- Sc_Al–V_N pair at the 180° (21-30) DW in wurtzite-phase AlN, IDB* domain wall, kink-to-kink distance 2½ cells, step carried by the kinks already present, charge +1, two-site defect at (0.333, 0.667, 0) and (0.667, 0.333, 0) of the nonpolar parent unit cell, planar defect density of 1 per 82 Å² of wall: r2SCAN+rVV10 (remark: not checked against measurements; uncorrected for its images' field, which can attract the wall) domain-wall step barrier through the defect, easier direction 0.202 eV, harder-direction activation barrier for a domain-wall step across the defect 0.205 eV, largest overall uphill energy for the domain wall to get past the defect, easier of the two directions 1.418 eV, E_a for domain-wall motion past the defect (overall, hard direction) 1.427 eV
- polar o-phase (Pca21) HfO2 (111) film with 3 layers of metal ions and vacuum on both sides, c as polar axis, both surfaces F-substituted, each with 4 × (2 F for one O) per 45 Å², P+ and P− faces as cut: HSE06 on r2SCAN+rVV10 geometries (remark: not checked against measurements) bulk energy difference ΔE, parent phase minus monoclinic (P21/c) phase 72.4 meV per cation
- the reaction H2O* → OH* + H* on Ru(10-15) precovered with 8.9 O per nm², 1.35 nm² cell: harmonic transition-state theory on optB88-vdW//rev-vdW-DF2 (remark: the same calculation in rev-vdW-DF2 missed its lab check on clean surfaces' barriers; the layer rearranges into a higher form than its reference, and a lower one may exist; the search may have missed a lower arrangement of the layer) log10 of the rate constant of the forward reaction in s⁻¹ at 200 °C -1.0, log10 of the rate constant of the forward reaction in s⁻¹ at 300 °C 1.5, log10 of the rate constant of the forward reaction in s⁻¹ at 400 °C 3.3, log10 of the reverse reaction rate per site in s⁻¹ at unit coverages and 300 °C 5.6, base-10 logarithm of the reaction probability per incident gas molecule at 300 °C, if not blocked by the layer -6.4
- CO2* → CO* + O* on the Si-terminated tetragonal MoSi2(112) surface: rev-vdW-DF2 (remark: not checked against measurements) reaction energy for separately adsorbed reactants and products -0.03 eV
- fragmentation of a free PbCl molecule into atomic lead and the Cl⁻ anion upon electron capture: PBE0-D3(BJ)//ωB97X-D3(BJ) (remark: not checked against measurements; an atom's spin-orbit lowering may be too small) E_th (thermochemical, 0 K) -0.21 eV
- wurtzite GaN with Li on 8.33% of the cation sites and P on 8.33% of the cation sites, stress-free, one quasi-random Ga40Li4P4N48 cell: r²SCAN (remark: not checked against measurements) c-axis longitudinal acoustic velocity with piezoelectric stiffening 7.52 km/s
- CH3CH(CH3)OH adsorbate on molybdenum (110) with ethylbenzene preadsorbed at an areal density of 1.7 nm⁻², 1.75 nm² cell, PhEt: ethylbenzene: RPBE//rev-vdW-DF2 (remark: the same calculation in rev-vdW-DF2 missed its lab check on clean surfaces; the search may have missed a lower arrangement of the layer; the clean surface's cell may differ in width) ΔΔE_ads vs. clean surface (positive = weaker binding) 0.38 eV
- F-decorated MoS2 single layer, 1.4 F adatoms per nm², reaction F(g) → F(surface), surface area of 1.40 nm² per cell: RPBE//r2SCAN+rVV10 (remark: not checked against measurements) mean reaction energy between zero coverage and this coverage -1.52 eV
- the gas-phase insertion TiBr4 + SiCl2 → Ti(SiBrCl2)Br3: transition-state theory with Eckart tunneling on ωB97M-V//ωB97X-D3(BJ) (remark: this method missed its lab check on rates; part of the path wasn't followed, so the barrier may be higher; may be far slower at low pressure) base-10 logarithm of the limiting high-pressure rate constant k_∞ in cm³ molecule⁻¹ s⁻¹ at 100 °C -18.7, base-10 logarithm of the limiting high-pressure rate constant k_∞ in cm³ molecule⁻¹ s⁻¹ at 200 °C -17.8, base-10 logarithm of the limiting high-pressure rate constant k_∞ in cm³ molecule⁻¹ s⁻¹ at 300 °C -17.2, base-10 logarithm of the limiting high-pressure rate constant k_∞ in cm³ molecule⁻¹ s⁻¹ at 400 °C -16.7
- gas-phase dissociative electron attachment e⁻ + PH2(OtBu) → PH2⁻ + OtBu: PBE0-D3(BJ)//ωB97X-D3(BJ) (remark: not checked against measurements) E_th (thermochemical, 0 K) 2.04 eV
- Hf-substituted wurtzite Al0.75Sc0.25N (cation-site fraction 6.25%) with compensating cation vacancies (cation-site fraction 2.08%), (0001) growth plane, +1% biaxial strain, one quasi-random Al32Sc12Hf3N48 simulation cell, free of domain walls: PBEsol (remark: not checked against measurements) stiffness tensor element c11 281 GPa, stiffness tensor element c12 144 GPa, stiffness tensor element c13 126 GPa, stiffness tensor element c33 169 GPa, stiffness tensor element c44 108 GPa
- a single W adatom on W(110) with Pt in a quarter of its top layer: r2SCAN+rVV10 (remark: not checked against measurements; the added element's arrangement is assumed) ΔE_hop, easy direction 1.386 eV, adatom–surface atom exchange barrier, E_ex 1.179 eV